Simulation summary

Measurements on KNdO2 (R-3m) find a density of 5.15 g/cm³ (α-NaFeO2 type, powder, directly measured, not X-ray density).
Task: estimate the r2SCANh result for KNdO2 (R-3m).
Answer: calculated density 5.06 g cm⁻³ and ΔE vs. competing phases -124 meV/atom

Task: estimate the DFT-r2SCAN result for Ba2LaAg5Se6 (C2/m).
Answer: calculated density 6.37 g cm⁻³, ΔE vs. competing phases -12 meV/atom and E_coh 3.90 eV per atom

Task: estimate the DFT-r2SCAN result for PrPt (Cmcm).
Answer: calculated density 11.35 g cm⁻³, ΔE vs. competing phases -89 meV/atom and total DOS at the Fermi energy 0.64 per eV per atom

Q: What does DFT-r2SCAN give for Li2Cu7Zn3 (Fmmm)?
A: The calculated density is 7.52 g cm⁻³, the ΔE vs. competing phases is 14 meV/atom, the E_coh is 2.99 eV per atom and the total DOS at the Fermi energy is 0.27 per eV per atom.

Task: estimate the DFT-r2SCAN result for D022 TaNi3 (I4/mmm).
Answer: calculated density 12.37 g cm⁻³, ΔE vs. competing phases -73 meV/atom, E_coh 5.79 eV per atom and total DOS at the Fermi energy 0.36 per eV per atom

Task: estimate the DFT-r2SCAN result for Zr3O (R-3c).
Answer: calculated density 6.70 g cm⁻³, ΔE vs. competing phases -13 meV/atom and total DOS at the Fermi energy 0.34 per eV per atom

As measured, FeSO4 (Cmcm) has a density of 3.65 g/cm³ (α, CrVO4 type, powder, X-ray density).
Q: What does r2SCAN+U give for α-FeSO4?
A: The calculated density is 3.61 g cm⁻³ and the ΔE vs. competing phases is -64 meV/atom.

Task: estimate the DFT-r2SCAN result for CaRh (Cmcm).
Answer: calculated density 5.79 g cm⁻³, ΔE vs. competing phases 45 meV/atom, E_coh 4.11 eV per atom and total DOS at the Fermi energy 0.47 per eV per atom

Q: What does DFT-r2SCAN give for Ag6MoCl12 (R-3)?
A: The calculated density is 4.27 g cm⁻³, the ΔE vs. competing phases is 6 meV/atom, the E_coh is 2.76 eV per atom and the total DOS at the Fermi energy is 0.16 per eV per atom.

Task: estimate the DFT-r2SCAN result for Sr2PtZn3 (Fmmm).
Answer: calculated density 6.49 g cm⁻³, ΔE vs. competing phases 23 meV/atom, E_coh 2.77 eV per atom and total DOS at the Fermi energy 0.45 per eV per atom

Task: estimate the r2SCAN+rVV10 result for MgZrO3 (R3c).
Answer: calculated density 4.76 g cm⁻³, ΔE vs. competing phases 55 meV/atom and E_coh 6.70 eV per atom

Task: estimate the r2SCAN+rVV10 result for full-Heusler Sr2AuBi.
Answer: calculated density 7.80 g cm⁻³, ΔE vs. competing phases 39 meV/atom and E_coh 3.53 eV per atom